First-principles data

r²SCAN-D4//PBE0-D3(BJ) predicts that the gas-phase reaction TeMe(SMe) → TeMe + SMe (remark: not checked against measurements; spin-orbit coupling is treated only roughly) has a bond dissociation enthalpy at 298 K of 203.8 kJ mol⁻¹. r²SCAN-D4//PBE0-D3(BJ) gives the gas-phase reaction AlMe3(NMe3) → AlMe3 + NMe3 (remark: this method missed its lab check) a bond dissociation enthalpy at 298 K of 115.1 kJ mol⁻¹. CCSD(T)//PBE0-D3(BJ) gives the gas-phase reaction Ti(OH)4 → Ti(OH)3 + OH (remark: not checked against measurements) a bond dissociation enthalpy at 298 K of 440.4 kJ mol⁻¹. ωB97M-V//PBE0-D3(BJ) gives the gas-phase reaction AuMe(NCMe) → AuMe + MeCN (NCMe: acetonitrile) (remark: this method missed its lab check) a bond dissociation enthalpy at 298 K of 105.8 kJ mol⁻¹, a ΔGr at 298 K and 1 bar of 66 kJ mol⁻¹, a ΔGr at 500 K and 1 bar of 36 kJ mol⁻¹ and a ΔGr at 700 K and 1 bar of 7 kJ mol⁻¹.